DFT results

Crystal; Symmetry; System; Method; Lowest optical phonon at the zone centre (negative if imaginary) [cm⁻¹]
B2 AlNi; -; +3% (111) biaxial strain; EAM (force field); 284.4
Si; C2/m; +3.6% uniaxial strain along [100], other dimensions held; GFN1-xTB (tight binding); 94.97
ordered AgGa0.5Al0.5O2; #12; -; rSCAN; -40.46
ordered In0.25Al0.75Sb0.25As0.75; #160; -; MACE-MPA-0 (machine-learned potential); 23.53
1T-TaSe2; #164; (0001) plane strained biaxially by -3%, remaining dimensions unchanged; PBE+D3(BJ); 159.3
tin titanium sulfide (SnTi2S6); #164; -; rev-vdW-DF2; 29.78
ordered Hg0.5Mg0.5S; #156; under uniaxial strain of +1% in the [0001] direction; DFT (PBE); 48.77
GaAl3N4; P3m1; +0.8% uniaxial strain along [0001]; DFT-LDA; 130.9